Q: What does MACE-MPA-0 (machine-learned potential) give for Al$_{4}$In$_{2}$Ag$_{3}$Li$_{3}$Se$_{12}$ in I$\bar{4}$?
A: The shear modulus (Hill average) is 16.05 GPa, the Young's modulus (Hill average) is 42.31 GPa, the elastic constant C11 is 53.05 GPa, the elastic constant C12 is 30.06 GPa, the elastic constant C13 is 33.05 GPa and the elastic constant C33 is 50.56 GPa.

Q: What does PET-OMat-S (machine-learned potential) give for IrRhCu2 in P4mm?
A: The shear modulus (Hill average) is 92.84 GPa, the Young's modulus (Hill average) is 240.2 GPa, the elastic constant C11 is 338.7 GPa, the elastic constant C12 is 115.8 GPa, the elastic constant C13 is 157.4 GPa and the elastic constant C33 is 226.0 GPa.

Task: estimate the PET-OMat-S (machine-learned potential) result for Zn$_{2}$LaCaAs$_{2}$ in P$\bar{3}$m1.
Answer: shear modulus (Hill average) 37.27 GPa, Young's modulus (Hill average) 90.76 GPa, elastic constant C11 112.0 GPa, elastic constant C12 30.22 GPa, elastic constant C13 34.51 GPa and elastic constant C33 69.90 GPa

Task: estimate the PET-OMat-S+D3(BJ) (machine-learned potential) result for ordered CaMg$_{2}$S$_{0.5}$Se$_{2.5}$ in P$\bar{1}$.
Answer: shear modulus (Hill average) 41.46 GPa, Young's modulus (Hill average) 101.7 GPa, highest zone-centre vibration of the computed cell 314.5 cm⁻¹, energy of mixing from Mg6SSe5 and Ca6SSe5 in the C2/m structure 27.18 meV/atom, Poisson's ratio (Hill average) 0.227 and longitudinal speed of sound in a polycrystal 5.468 km/s

Q: What does PET-MAD-S 1.6 (machine-learned potential) give for Pt$_{2}$Ta in I4/mmm?
A: The shear modulus (Hill average) is 55.81 GPa, the Young's modulus (Hill average) is 154.8 GPa, the elastic constant C11 is 261.5 GPa, the elastic constant C12 is 251.1 GPa, the elastic constant C13 is 157.2 GPa and the elastic constant C33 is 399.9 GPa.

Task: estimate the PET-OMat-S (machine-learned potential) result for ordered Ba$_{0.25}$Sr$_{0.75}$GaIn in Pm.
Answer: shear modulus (Hill average) 18.85 GPa, Young's modulus (Hill average) 47.78 GPa, Poisson's ratio (Hill average) 0.267, longitudinal speed of sound in a polycrystal 3.263 km/s, transverse speed of sound in a polycrystal 1.839 km/s and elastic Debye temperature 200.0 K

Q: What does SevenNet-l3i5 (machine-learned potential) give for Sc$_{4}$CS$_{2}$ in Cmmm?
A: The shear modulus (Hill average) is 44.40 GPa, the Young's modulus (Hill average) is 110.2 GPa, the Poisson's ratio (Hill average) is 0.241, the longitudinal speed of sound in a polycrystal is 6.304 km/s, the transverse speed of sound in a polycrystal is 3.683 km/s and the elastic Debye temperature is 459.4 K.

Q: What does PET-OMat-S (machine-learned potential) give for TlCu$_{4}$Mg in F$\bar{4}$3m?
A: The shear modulus (Hill average) is 29.89 GPa, the Young's modulus (Hill average) is 80.05 GPa, the elastic constant C11 is 114.4 GPa, the elastic constant C12 is 67.01 GPa, the elastic constant C44 is 34.93 GPa and the Poisson's ratio (Hill average) is 0.339.

Task: estimate the PET-OMAD-S (machine-learned potential) result for CdY2Ag in Fm-3m.
Answer: shear modulus (Hill average) 21.96 GPa, Young's modulus (Hill average) 59.05 GPa, elastic constant C11 78.55 GPa, elastic constant C12 55.78 GPa, elastic constant C44 34.02 GPa and Poisson's ratio (Hill average) 0.345

Q: What does MACE-MPA-0 (machine-learned potential) give for Cu$_{2}$ScBaSi$_{2}$ in P$\bar{3}$m1?
A: The shear modulus (Hill average) is 41.95 GPa, the Young's modulus (Hill average) is 103.4 GPa, the elastic constant C11 is 145.2 GPa, the elastic constant C12 is 36.38 GPa, the elastic constant C13 is 32.77 GPa and the elastic constant C33 is 96.59 GPa.

Q: What does DFT (PBEsol) give for Zn$_{2}$MgSSeTe in P1?
A: The shear modulus (Hill average) is 22.15 GPa, the Young's modulus (Hill average) is 58.70 GPa, the highest zone-centre vibration of the computed cell is 342.9 cm⁻¹, the energy of mixing from Zn3SSeTe and Mg3SSeTe in the Cm structure is 19.46 meV/atom, the Poisson's ratio (Hill average) is 0.325 and the longitudinal speed of sound in a polycrystal is 4.359 km/s.

Task: estimate the PET-OMat-S (machine-learned potential) result for Au4ZnGe2 in P4/mmm.
Answer: shear modulus (Hill average) 8.54 GPa, Young's modulus (Hill average) 24.81 GPa, elastic constant C11 101.4 GPa, elastic constant C12 69.53 GPa, elastic constant C13 86.32 GPa and elastic constant C33 105.7 GPa

Q: What does PET-MAD-S 1.6+D3(BJ) (machine-learned potential) give for Ca$_{2}$SeF$_{2}$ in I4/mmm?
A: The shear modulus (Hill average) is 32.79 GPa, the Young's modulus (Hill average) is 83.79 GPa, the elastic constant C11 is 151.8 GPa, the elastic constant C12 is 3.63 GPa, the elastic constant C13 is 32.92 GPa and the elastic constant C33 is 122.4 GPa.

Task: estimate the MACE-MPA-0 (machine-learned potential) result for ZnCu4S4Te in I-4.
Answer: shear modulus (Hill average) 16.86 GPa, Young's modulus (Hill average) 46.76 GPa, elastic constant C11 83.86 GPa, elastic constant C12 58.61 GPa, elastic constant C13 63.22 GPa and elastic constant C33 80.33 GPa

Task: estimate the PET-MAD-S 1.6 (machine-learned potential) result for AgBa$_{2}$LiP$_{2}$ in P$\bar{6}$m2.
Answer: shear modulus (Hill average) 33.63 GPa, Young's modulus (Hill average) 81.45 GPa, elastic constant C11 100.5 GPa, elastic constant C12 23.47 GPa, elastic constant C13 24.78 GPa and elastic constant C33 78.14 GPa

Q: What does PET-MAD-S 1.6 (machine-learned potential) give for MoVP$_{2}$ in Pmc2$_{1}$?
A: The shear modulus (Hill average) is 120.2 GPa, the Young's modulus (Hill average) is 288.9 GPa, the Poisson's ratio (Hill average) is 0.202, the longitudinal speed of sound in a polycrystal is 7.181 km/s, the transverse speed of sound in a polycrystal is 4.388 km/s and the elastic Debye temperature is 600.2 K.

Q: What does SevenNet-l3i5 (machine-learned potential) give for ScGaGe$_{2}$O$_{7}$ in C2?
A: The shear modulus (Hill average) is 50.20 GPa, the Young's modulus (Hill average) is 134.3 GPa, the Poisson's ratio (Hill average) is 0.338, the longitudinal speed of sound in a polycrystal is 6.663 km/s, the transverse speed of sound in a polycrystal is 3.297 km/s and the elastic Debye temperature is 479.2 K.

Q: What does BEEF-vdW give for KMgRhCl6 in P312?
A: The shear modulus (Hill average) is 10.37 GPa, the Young's modulus (Hill average) is 26.78 GPa, the elastic constant C11 is 48.13 GPa, the elastic constant C12 is 19.18 GPa and the elastic constant C13 is 13.67 GPa.

Q: What does MACE-MPA-0 (machine-learned potential) give for Sr$_{2}$Ba$_{2}$P$_{2}$O in I4/mmm?
A: The shear modulus (Hill average) is 29.51 GPa, the Young's modulus (Hill average) is 73.61 GPa, the elastic constant C11 is 108.3 GPa, the elastic constant C12 is 28.17 GPa, the elastic constant C13 is 23.47 GPa and the elastic constant C33 is 76.62 GPa.

Q: What does SevenNet-0 (machine-learned potential) give for CuNiCo in P4mm?
A: The shear modulus (Hill average) is 56.06 GPa, the Young's modulus (Hill average) is 152.9 GPa, the elastic constant C11 is 286.7 GPa, the elastic constant C12 is 118.1 GPa, the elastic constant C13 is 156.5 GPa and the elastic constant C33 is 250.0 GPa.

Q: What does PET-OMAD-S (machine-learned potential) give for Cu$_{2}$AgRu$_{3}$ in P4/mmm?
A: The shear modulus (Hill average) is 51.96 GPa, the Young's modulus (Hill average) is 144.1 GPa, the elastic constant C11 is 289.8 GPa, the elastic constant C12 is 223.1 GPa, the elastic constant C13 is 177.2 GPa and the elastic constant C33 is 220.2 GPa.

Task: estimate the MACE-MPA-0 (machine-learned potential) result for MgY2SiN4 in I-42m.
Answer: shear modulus (Hill average) 37.62 GPa, Young's modulus (Hill average) 102.0 GPa, elastic constant C11 175.6 GPa, elastic constant C12 92.39 GPa, elastic constant C13 104.0 GPa and elastic constant C33 124.1 GPa

Task: estimate the MACE-MPA-0 (machine-learned potential) result for NaHgSbSe4 in I-4 (remark: doubtful: it relaxed to a cell whose proportions differ from the given one's by over 8%).
Answer: shear modulus (Hill average) 3.82 GPa, Young's modulus (Hill average) 10.33 GPa, elastic constant C11 15.43 GPa, elastic constant C12 7.12 GPa, elastic constant C13 11.05 GPa and elastic constant C33 18.14 GPa

Task: estimate the MACE-MPA-0 (machine-learned potential) result for SrAg2Sn3 in P6/mmm.
Answer: shear modulus (Hill average) 10.56 GPa, Young's modulus (Hill average) 29.23 GPa, elastic constant C11 58.60 GPa, elastic constant C12 32.27 GPa, elastic constant C13 30.27 GPa and elastic constant C33 74.05 GPa